Simulation summary

* Ti6CN2 in P4_2/mnm, #136, (211) surface plane: DFT (r2SCAN) E_vac − E_F 3.41 eV
* Th3C2O in Immm, #71, (103) surface plane: r2SCAN+rVV10 E_vac − E_F 2.29 eV
* Pt3Si in C2/m, #12, (20-1) surface plane: DFT (r2SCAN) E_vac − E_F 5.46 eV
* Ho3N2 in P-3m1, (10-13) surface: DFT (r2SCAN) E_vac − E_F 2.66 eV
* MgNiTe2 in P-3m1, #164, (10-11) surface plane: DFT (r2SCAN) E_vac − E_F 5.11 eV
* Rh3Te2 in Cmcm, #63, (130) surface plane: DFT (r2SCAN) E_vac − E_F 4.67 eV
* Bi6ZrO12 in R-3, #148, (11-20) surface plane: r2SCAN+rVV10 E_vac − E_F 4.83 eV
* ZnNb3Se6 in P6_322, #182, (0001) surface plane: DFT (r2SCAN) E_vac − E_F 4.54 eV
* Ni in Fm-3m, (110) surface: DFT (r2SCAN) E_vac − E_F 4.49 eV; vs experiment: work function = 5.04 eV (fcc, single crystal, (110) face, photoemission)
* Ta5Al3C in P63/mcm, (11-20) surface: DFT (r2SCAN) E_vac − E_F 4.60 eV
* tungsten tetraboride (WB4) in P6_3/mmc, #194, (10-10) surface plane: DFT (r2SCAN) E_vac − E_F 5.37 eV
* CaCuAl4 in Cmcm, (041) surface: r2SCAN+rVV10 E_vac − E_F 3.94 eV
* Y4Ga2O in I4/mmm, #139, (112) surface plane: DFT (r2SCAN) E_vac − E_F 3.80 eV
* NbCrSi in P-62m, #189, (20-21) surface plane: DFT (r2SCAN) E_vac − E_F 4.29 eV
* Zr2PdSb3 in P-4m2, (001) surface: r2SCAN+rVV10 E_vac − E_F 4.91 eV
* Sc5P4S in I4/m, #87, (310) surface plane: DFT (r2SCAN) E_vac − E_F 3.78 eV
* Ti6IrAu in Pm-3, #200, (100) surface plane: DFT (r2SCAN) E_vac − E_F 3.79 eV
* Na2Sr6Ir in Fm-3m, #225, (111) surface plane: DFT (r2SCAN) E_vac − E_F 2.65 eV
* Ca7Bi3O2 in Cmmm, #65, (010) surface plane: r2SCAN+rVV10 E_vac − E_F 2.21 eV
* Li6Au in Cmcm, #63, (100) surface plane: DFT (r2SCAN) E_vac − E_F 2.92 eV
* TaCrB4 in P6/mmm, #191, (0001) surface plane: DFT (r2SCAN) E_vac − E_F 3.97 eV
* MoCoB in Pnma, #62, (012) surface plane, no spin: DFT (r2SCAN) E_vac − E_F 4.55 eV
* LaZn5 in P6/mmm, (11-21) surface: DFT (r2SCAN) E_vac − E_F 3.78 eV
* CeRhAl4Si2 in P4/mmm, #123, (001) surface plane: DFT (r2SCAN) E_vac − E_F 3.20 eV
* SrLa2Ga6 in P6/mmm, #191, (30-32) surface plane: DFT (r2SCAN) E_vac − E_F 3.52 eV
* LaHfPd6 in P4/mmm, (112) surface: DFT (r2SCAN) E_vac − E_F 4.04 eV
* MgZr2Ga2 in P4/mbm, #127, (211) surface plane: DFT (r2SCAN) E_vac − E_F 4.05 eV
* Hf2CuGe4 in Cmcm, #63, (041) surface plane: DFT (r2SCAN) E_vac − E_F 4.85 eV
* Bi5Cu4S10 in C2/m, #12, (20-1) surface plane: DFT-PBEsol E_vac − E_F 5.10 eV
* Sc3Co2Ge3 in Cmcm, #63, (170) surface plane, no spin: DFT-PBEsol E_vac − E_F 3.66 eV
* Mg5Rh6Ge in Immm, #71, (001) surface plane: DFT (r2SCAN) E_vac − E_F 4.19 eV
* A15 V3Au in Pm-3n, #223, (110) surface plane: DFT (r2SCAN) E_vac − E_F 4.22 eV